Calculated properties

- Mg2HgZnS4 (space group R3m), R3m site ordering, fraction of unlike pairs = 10%: HSE06 total energy with respect to the R3m configuration with 20% unlike-atom pairs -0.046 meV/atom
- ScIn2Al2N5 (space group R3m), R3m order with 10% unlike pairs: GAM (remark: doubtful: it includes the strain energy of another functional's geometry) total energy with respect to the R3m configuration with 20% unlike-atom pairs -3.817 meV/atom